When CaBi2HfO6 in No. 146 (biaxially strained by -3.6% in the (0001) plane) is calculated with MACE-MPA-0 (machine-learned potential) (remark: without LO-TO splitting), the highest-frequency Γ mode without LO–TO splitting is 645 cm⁻¹.

We ran PBEsol on PtNi2Co3 in No. 123 (remark: without LO-TO splitting) and found that its highest-frequency Γ mode without LO–TO splitting is 272 cm⁻¹.

When V2Cr3 in No. 139 (biaxially strained by -1% in the (110) plane) is calculated with MACE-MPA-0 (machine-learned potential) (remark: without LO-TO splitting), the highest-frequency Γ mode without LO–TO splitting is 316 cm⁻¹.

We ran HISS on TiPb in No. 63 (remark: without LO-TO splitting) and found that its highest-frequency Γ mode without LO–TO splitting is 279 cm⁻¹.

When GeSi3C6 in Cm is calculated with HSE06 (remark: without LO-TO splitting), the highest-frequency Γ mode without LO–TO splitting is 1096 cm⁻¹.

When MgSiPSb in No. 24 (same cell size and shape as MgSiPAs) is calculated with r²SCAN (remark: without LO-TO splitting), the highest-frequency Γ mode without LO–TO splitting is 513 cm⁻¹.

We ran PET-OMAD-S (machine-learned potential) on CaPd2Ag4 in I4/mmm (remark: without LO-TO splitting) and found that its highest-frequency Γ mode without LO–TO splitting is 229 cm⁻¹.

We ran PBEsol on HfSn3O8 in No. 12 (remark: without LO-TO splitting) and found that its highest-frequency Γ mode without LO–TO splitting is 750 cm⁻¹.

We ran PBEsol on MnCr2SnO6 in No. 146 (remark: without LO-TO splitting) and found that its highest-frequency Γ mode without LO–TO splitting is 597 cm⁻¹.

When FeCo4Pd in No. 156 is calculated with PBEsol (remark: without LO-TO splitting), the highest-frequency Γ mode without LO–TO splitting is 290 cm⁻¹.

We ran r²SCAN on InAl3P4 in Pmm2 (on the lattice of InAl3As4) (remark: without LO-TO splitting) and found that its highest-frequency Γ mode without LO–TO splitting is 388 cm⁻¹.

When Zr4Pt2CN in No. 164 is calculated with PET-OMat-S (machine-learned potential) (remark: without LO-TO splitting), the highest-frequency Γ mode without LO–TO splitting is 498 cm⁻¹.